DFT results

Formula	Symmetry	System	Method	Remark	Result
ZnCdGe2O6	R3	-	GGA-PBE	doubtful	hole effective mass mh* harmonically averaged over directions 2.885 m₀
Al2NP	P3m1	+2.4% biaxial strain in the (0001) plane	PET-OMat-S (machine-learned potential)	-	frequency of the lowest Γ-point optical mode (negative values denote imaginary frequencies) 142.5 cm⁻¹
rhombohedral In₇PAs₆	R3, #146	+3% isotropic strain within the (112̄0) plane	GGA-PBEsol	-	strain energy 15.55 meV atom⁻¹; mean in-plane normal stress in the tension-positive convention 2.943 GPa
tetragonal CsSnClI₂	P4/mmm, #123	at 4 gigapascals	PBEsol+D3(BJ)	-	atomic volume 34.9 Å³/atom
HfO₂	-	free-standing 2D crystal, keeping the PtO₂ lattice	GGA-PBE	-	EA 3.31 eV
orthorhombic Rb₂Au₂Ti₂PN₃	Fmm2, #42	-	PW91	-	CBM effective mass 0.70 m₀
ThCr2Si2-type YIr₂Si₂	-	-	SevenNet-0 (machine-learned potential)	without LO-TO splitting	ω_max(Γ) 413 cm⁻¹
InGaSb2	P3m1	-1% biaxial strain in the (10-10) plane	LDA	-	strain energy 1.971 meV atom⁻¹; mean in-plane normal stress in the tension-positive convention -1.041 GPa
GaTe	-	sheet, +6% uniaxial strain in its plane, at right angles to a shortest lattice vector	GGA-PBE	-	EA 4.22 eV
cubic Mg₂CeLa	Fm3̄m, #225	-	GGA-PBEsol	-	atomic volume 28.5 Å³/atom
KNaMnF4	Amm2	-	GGA-PBEsol	-	largest single-site spin moment (m_max) 4.370 Bohr magnetons
tetragonal CuO	P4₂/mmc, #131	-	PBE+D4	-	DOS near EF (about ±0.2 eV) 0.544 states/eV per atom; mean Fermi speed 3.041 10⁵ m/s
hexagonal SiGe	P6₃/mmc, #194	-	GFN1-xTB (tight binding)	-	atomic volume 18.6 Å³/atom
hexagonal LaFeNi₄	P6̄m2, #187	+2.4% isotropic strain within the (112̄0) plane	GGA-PBE	-	net magnetic moment μ 0.64 μB per atom
cubic FeIrMn₂	Fm3̄m, #225	uniaxial strain ε = +0.5% along [001]	SevenNet-l3i5 (machine-learned potential)	-	strain energy 0.164 meV atom⁻¹; uniaxial normal stress (compression negative) 0.849 GPa
cubic LiPdGa₂	Fm3̄m, #225	-	PET-MAD-S 1.6 (machine-learned potential)	without LO-TO splitting	ω_max(Γ) 354 cm⁻¹